1. baddeleyite-type HfO₂, Sn_Hf–W_Hf complex, charge -1, spin 1/2, about C1 symmetry, nucleus: O with 3 Hf at 2.12 to 2.19 Å and 1 Sn at 2.33 Å, 5.57 Å from the atom with the most spin: r2SCAN on HSE06 geometries (remark: this charge is never the stable one; may be spin-contaminated; in a test radical the isotropic part was over 25% off the all-electron value) a_iso(¹⁷O) 90.7 MHz, axial component of the ¹⁷O hyperfine tensor, (A∥ − A_iso)/2 9.95 MHz